Computed values

A Cl atom (in AlCl2; bonded to Al; one of 2 alike) of the adsorbed product of the step N-H* + AlCl3 → N-AlCl2* + HCl on α-cristobalite SiO2(101) with 4.9 NH2 per nm² (coverage 0.61 per nm²) was studied in r2SCAN+rVV10 (remark: one of several forms of this termination; the surface is metastable, as it has a lower form; the product may have lower forms), where its bonded Cl–Al distance equals 2.14 Å and its Δz above the uppermost heavy atom of the adsorbate-free surface equals 2.3 Å.